1. InSe monolayer contacted by Sb(01-12): r2SCAN+rVV10 with HSE06 band edges (remark: this method failed a lab check: a barrier's change between two contacts, against spectra) electron barrier 0.298 eV, hole barrier 2.11 eV
2. Fm-3m LiH(100) on Fd-3m Si(100): r2SCAN+rVV10 with HSE06 band edges valence offset (film less substrate) -1.70 eV, conduction offset (film less substrate) 1.15 eV
3. Y(0001)/CaF2(111) (fluorite type): r2SCAN+rVV10 with HSE06 band edges electron barrier 1.83 eV
4. orthorhombic SrZrO3(101) on tetragonal HfO2(001): r2SCAN+rVV10 work of separation 1.81 J/m², shortest distance across 2.00 Å, interface dipole -0.862 eV
5. cubic SrCl2(111) on trigonal HfS2(0001), coincidence cell 2: r2SCAN+rVV10 work of separation 0.178 J/m², shortest distance across 3.25 Å, interface dipole -0.0119 eV
6. cubic MgAl2O4(110) on orthorhombic YScO3(001): r2SCAN+rVV10 work of separation 2.62 J/m², shortest distance across 1.75 Å, interface dipole 0.569 eV
7. monoclinic AlTaO4 (P2/c): DFT-HSE06 calculated band gap 5.31 eV
8. orthorhombic SrZnO2(001)/rhombohedral RbTmS2(0001) interface: r2SCAN+rVV10 with HSE06 band edges (remark: 4f levels left out) valence offset (film less substrate) -3.16 eV, conduction offset (film less substrate) -2.49 eV
9. trigonal ScZrTiOs3 (P3m1): DFT-r2SCAN density 12.93 g/cm³, cohesive energy 7.02 eV/atom, states at Fermi level 0.31 per eV per atom
10. cubic ScF3(110) on orthorhombic Bi2TeO5(100): r2SCAN+rVV10 work of separation 0.998 J/m², shortest distance across 2.15 Å, interface dipole 2.90 eV
11. Fm-3m KBr(110) on P212121 Rb2S5(001), fit 2: r2SCAN+rVV10 with HSE06 band edges valence offset (film less substrate) -1.39 eV, conduction offset (film less substrate) 1.37 eV
12. monoclinic Pd5B2(100) contact to hexagonal ZnO(11-20): r2SCAN+rVV10 with HSE06 band edges (remark: this method failed a lab check: a barrier's change between two metals on one substrate) electron barrier 0.381 eV, hole barrier 2.14 eV
13. Fm-3m CaS(100) on Fdd2 Au2O3(010), fit 2: r2SCAN+rVV10 work of separation 1.77 J/m², shortest distance across 2.22 Å, interface dipole -1.68 eV
14. orthorhombic MgZnIn2N2S2 (Pca21): DFT-HSE06 calculated band gap 1.63 eV
15. tetragonal TiV2C (P4/nmm): DFT-r2SCAN largest atomic moment 0.98 μB, magnetisation 0.00 T, size of the spin polarisation at Fermi level 0.00 %, lead of parallel spins over the best other order -63 meV per magnetic atom
16. rhombohedral Ni3C(01-12) on rhombohedral InF3(0001): r2SCAN+rVV10 (remark: this method failed a lab check: work of separation) work of separation 1.54 J/m²
17. Si0.03125Ge0.96875/Si heterojunction, strained to Si (001): HSE06+SOC electron barrier from the first layer into the second -0.375 eV, hole barrier from the first layer into the second 1.02 eV, calculated first layer's gap 0.483 eV, calculated second layer's gap 1.12 eV
18. tetragonal Co3CuSi8 (P4/mmm): DFT-r2SCAN energy of formation -0.28 eV per atom
19. cubic PbF2(111) on cubic CdS(111)B, coincidence cell 3: r2SCAN+rVV10 work of separation 0.779 J/m², shortest distance across 2.30 Å, interface dipole -1.14 eV
20. Ni(001)/MgWO4(010) (wolframite type): r2SCAN+rVV10 (remark: this method failed a lab check: a work of adhesion's change between two substrates) work of separation 1.01 J/m², work of adhesion (at most twice the metal's surface energy) 1.01 J/m², contact angle 131 degrees
21. hexagonal AlN(11-20)/cubic SiGe(110) interface: r2SCAN+rVV10 with HSE06 band edges valence offset (film less substrate) -3.12 eV, conduction offset (film less substrate) 1.52 eV
22. orthorhombic Hf(CN2)2 (Pbcn): DFT-r2SCAN energy given off on taking up solid Cu 0.00 eV per Cu atom, mass that the first step takes up as Cu 0.0 %
23. Fm-3m NiSi2(110) on I-4 InPS4(100): r2SCAN+rVV10 with HSE06 band edges (remark: this method failed a lab check: a barrier's change between two metals on one substrate) electron barrier 1.28 eV, hole barrier 2.18 eV
24. orthorhombic Lu2Hf4Ga3N3 (100) (Cmcm): DFT-r2SCAN surface energy 1.85 J/m²
25. D019 YAl3 (P63/mmc): DFT-r2SCAN bulk modulus 74 GPa
26. rhombohedral Pt3Te4(0001) on trigonal CaO2H2(0001): r2SCAN+rVV10 shortest distance across 2.52 Å, interface dipole 0.331 eV
27. P63mc PbI2(0001) [4H polytype] on P-3m1 BaMg2Sb2(0001): r2SCAN+rVV10 work of separation 0.296 J/m², shortest distance across 3.07 Å, interface dipole -0.206 eV
28. cubic LiI(100) on cubic ScNiBi(100), coincidence cell 3: r2SCAN+rVV10 work of separation 1.00 J/m², shortest distance across 2.69 Å, interface dipole -1.07 eV
29. cubic Pt(111) on hexagonal Ti2AlC(0001): r2SCAN+rVV10 work of separation 6.25 J/m², shortest distance across 2.47 Å, contact potential 0.918 eV
30. orthorhombic V2B3(010) contact to hexagonal AlN(10-10): r2SCAN+rVV10 with HSE06 band edges (remark: this method failed a lab check: a barrier's change between two metals on one substrate) electron barrier 2.72 eV, hole barrier 2.93 eV
31. P21/c HfO2(10-1) on F-43m ZnTe(110): r2SCAN+rVV10 with HSE06 band edges valence offset (film less substrate) -2.87 eV, conduction offset (film less substrate) 0.758 eV
32. cubic ScN(100)/triclinic HfZrO4(001) [baddeleyite (001)] interface: r2SCAN+rVV10 with HSE06 band edges valence offset (film less substrate) 2.17 eV, conduction offset (film less substrate) -2.28 eV